DFT results

- TaV3S4Se4 (P3m1): r²SCAN+D3(BJ) (remark: doubtful) minimum optical phonon frequency ω_min at the Γ point (imaginary modes negative) 16.77 cm^-1
- ScAl5N6 (P31m): DFT (PBEsol) (remark: doubtful) harmonic average of the effective mass of holes over crystal directions 1.144 m_0
- La3O4I (P4/mmm), on the lattice of La3O4At: DFT (r2SCAN) theoretical direct gap E_g,dir 3.379 eV
- AlPS2Se2 (C2): DFT (PBEsol) minimum optical phonon frequency ω_min at the Γ point (imaginary modes negative) 58.94 cm^-1, average electronic part of the relative permittivity 6.274, zero-frequency electronic refractive index (directional average) 2.505
- Y2ZnAl (P4/mmm): DFT (r2SCAN) ρ_0λ within the basal plane 18.07 10⁻¹⁶ Ω m², c-axis resistivity–mean free path product 23.78 10⁻¹⁶ Ω m², energy relative to the Fm-3m phase -2.70 meV per atom
- ordered Ba0.5Ca0.5F (C2/m): r²SCAN0+SOC V/N 26.2 Å^3/atom
- CrTiCoSi (F-43m): DFT (PBEsol) total magnetic moment per atom 0.25 μ_B/atom
- Zr4PdPt3Ge4 (P-43m): PET-MAD-S 1.6 (machine-learned potential) V/N 19.6 Å^3/atom